Computed values

| Compound | Space group | Case | Theory | Remark | Effective mass of electrons [mₑ] |
|---|---|---|---|---|---|
| ordered Si0.5Ge0.5 | #187 | - | TASK | - | 0.31 |
| CsK2Cu3C6 | #12 | - | vdW-DF | - | 0.55 |
| C18H14O2Se2 | #2 | +3% biaxial strain in the (001) plane | r2SCAN+D4 | doubtful | 1.01 |
| Sn2HfPbO6 | #99 | - | mBJ | - | 0.39 |
| TeAsI | #12 | - | MGGAC | - | 0.28 |
| TiSiC2 | #186 | - | DFT (r2SCAN) | - | 0.69 |
| Y3InAlN5 | R3m | on the lattice of Sc3InAlN5 | DFT (LDA) | - | 0.37 |
| BeCdHgSe3 | #156 | -0.5% biaxial strain in the (0001) plane | DFT (r2SCAN) | - | 0.09 |
| scheelite-type ZrGeO4 | - | +4.5% shear strain between [100] and [001] | DFT-PBEsol | doubtful | 0.87 |
| PbCdSe2 | P3m1 | at 2 GPa | hybrid DFT (HSE06) | doubtful | 0.26 |
| NaBrF2 | #166 | - | DFT (r2SCAN) | - | 0.83 |
| RuAsS | #4 | - | DFT-PBEsol | doubtful | 1.84 |